First-principles data

compound; symmetry; method; mean atomic volume [Å3/atom]
Cl1 N15 O49 Zn8; R3; r²SCAN+rVV10; 11.8
Be3Sc2F12; Pbcn; PBE0; 14.6
LiZrCoSn; F-43m; DFT (PBE); 15.6
Cd3 In1 K1 O5; P2/m; DFT (r2SCAN); 13.7